Formula	Symmetry	Method	Narrowing of the HSE06 gap on aligning the spins [eV]	HSE06 gap with parallel spins [eV]
CaNiF5	C2/c	HSE	0.72	2.73
iron(II) carbonate	C2/c	HSE	0.05	3.66
CsCr3TeO8	C2/m	HSE	0.83	2.11
CrOF	P42/m	HSE	0.08	3.33
Rb2MgMnF6	P4/mmm	HSE	0.90	5.13
MgMnF4	P2/c	HSE	0.27	5.22
K3FeF6	I4/m	HSE	0.06	5.32
BiMnSe2Br	R-3m	HSE	0.01	1.48
Cs2MgMnF6	R3m	HSE	0.64	5.43